Calculated properties

* ScHfZr₃ (space group No. 8), +0.8% biaxial strain in the (001) plane: r2SCAN meta-GGA (remark: without LO-TO splitting) highest zone-center phonon frequency 197 cm⁻¹
* Mg₂In₃ (space group No. 166): DFT (PBEsol) (remark: without LO-TO splitting) highest zone-center phonon frequency 229 cm⁻¹